Computed values

Formula & System & Functional & Remark & ΔE$_{B}$(O 1s, initial state) with respect to the pristine-film O average [eV] & Initial-state chemical shift of the O 1s XPS binding energy from the same atom's defect-free value [eV] \\
\hline
amorphous Ga-Zn oxide (Ga:Zn = 5:1) & O atom (bonded to 3 Ga; 2.64 Å from the defect) at an O vacancy with one H 2.4 Å away (charge -1; as H on metal; the missing O was bonded to 2 Ga and 1 Zn; the metals nearest to the vacant site are Ga at 1.5 Å, Zn at 1.7 Å, Ga at 2.1 Å, Ga at 2.6 Å and Ga at 2.9 Å) & r2SCAN & not checked against measurements; a learned potential made the glass; metals trap two of the electrons; without the cell's charged background, about 0.2 eV higher per unit of positive charge; with the core hole its sign may differ & -0.21 & -0.19 \\
a-InGaZnO (In:Ga:Zn = 1:4:1) & O atom (bonded to 1 In and 2 Ga; 3.45 Å from the defect) at an O vacancy holding one H (charge +1; as H on metal; the missing O was bonded to 1 In, 2 Ga and 1 Zn; nearest metals Ga at 1.8 Å, Zn at 2.1 Å, Ga at 2.3 Å, In at 2.4 Å and Ga at 3.5 Å) & r2SCAN & not checked against measurements; a learned potential made the glass; without the cell's charged background, about 0.2 eV higher per unit of positive charge; with the core hole its sign may differ & 0.20 & 0.17 \\
a-InGaZnO (In:Ga:Zn = 2:3:1) & O atom (bonded to 1 In and 2 Ga; 2.60 Å from the defect) at an O vacancy holding one H (charge +1; as H on metal; the missing O was bonded to 2 In and 2 Ga; nearest metals Ga at 1.9 Å, Ga at 2.2 Å, In at 2.4 Å, In at 2.4 Å and Zn at 3.5 Å) & r2SCAN & not checked against measurements; a learned potential made the glass; without the cell's charged background, about 0.2 eV higher per unit of positive charge; with the core hole its sign may differ & -0.28 & 0.24 \\